r2SCAN+rVV10 run on MgMn2P2 (space group P2_1/m) finished: volume = 18 Å³ per atom
r2SCAN run on HgZnF4 (space group Cmmm) finished: volume = 14 Å³ per atom
r2SCAN run on Sc2Hf2O7 (space group Cc) finished: volume = 12 Å³ per atom
HSEsol run on SrMgZnN2 (space group Pnma) finished: volume = 13 Å³ per atom